Computed values

compound	space group	case	theory	energy per atom referenced to the P2/c structure [meV per atom]
M-YTaO₄	C2/c	-	SevenNet-l3i5+D3(BJ) (machine-learned potential)	2.78
YNbO₄	P2/c	relaxed from the Pc structure	WC	0.00